First-principles data

Compound, Symmetry, Case, Theory, Remark, Energy of formation [eV]
InAl5N6, Cm, "neutral Al vacancy (site 1 of 5), 36-atom cell, from the pure elements", PET-OMat-S (machine-learned potential), -, 9.13
Ga2BAs3, P3m1, "neutral B interstitial, 24-atom cell, from the pure elements", MACE-MPA-0 (machine-learned potential), -, 1.05
TiMoC, P3m1, "V_C^0, 27-site supercell, all Δμ = 0 relative to the elemental phases", PET-OMAD-S (machine-learned potential), -, 2.37
GaAlS3, P-1, "neutral S interstitial, 30-atom cell, from the pure elements", PBE, doubtful: it includes the strain energy of another functional's geometry, 2.13